DFT results

Compound & Space group & System & Theory & Result \\
\hline
CoPtF$_6$ & #163 & neutral vacant Pt site ($\mathrm{Va_{Pt}}$), simulation box of 48 atoms & DFT-r2SCAN & cell spin magnetic moment 22 Bohr magnetons; largest single-site spin moment (m$_{max}$) 2.903 Bohr magnetons \\
Ba3ZrTa2O9 & P4/mmm & N substituting for O (site 2 of 4), 1 in 18 & DFT-PBEsol & DOS near E$_F$ (about ±0.4 eV) 0.179 states/eV per atom \\
CSi$_7$ & #12 & (100) surface, film 7.5 angstroms in thickness & DFT-HSE06 & theoretical bandgap 0.00 eV \\
Sc$_5$In$_2$AlN$_8$ & #21 & substitutional C on the N site ($\mathrm{C_{N}}$) (next to 1 Al, 1 In and 4 Sc), 1 out of 16 & r2SCAN+rVV10 & energy of substitution 4.01 eV \\